Simulation summary

Compound; System; Functional; Net spin on the atom (in its Voronoi cell) [electrons]
c-Si; sulfur-vacancy complex (V_Si–S_Si), charge +1, spin 1/2, about Cs symmetry, nucleus: Si with 4 Si at 2.34 to 2.38 Å, 5.91 Å from the atom with the most spin, mean of 2 alike; PBEsol on HSE06 geometries; 0.025